Simulation summary

According to transition-state theory on RPBE//r2SCAN+rVV10, the reaction Si2H6(g) → SiH3* + SiH3* (dissociative adsorption) at the two atoms of one dimer (bare Si and bare Si) on otherwise H-covered Si0.75Ge0.25(001)-2×1, strained to the lattice of Si (−1.0%) (2.36 nm² cell) (remark: r2SCAN+rVV10 missed its lab check on barriers; one random arrangement of the alloy) has a log10 of the rate of crossing the barrier in s⁻¹ (from the gas at 1 Torr, per free site, 400 °C) of -3.5, a log10 of the rate of crossing the barrier in s⁻¹ (from the gas at 1 Torr, per free site, 600 °C) of -2.2, a log10 of the rate of crossing the barrier in s⁻¹ (from the gas at 1 Torr, per free site, 800 °C) of -1.3 and a log10 of the rate of crossing the barrier in s⁻¹ (from the gas at 1 Torr, per free site, 1000 °C) of -0.7.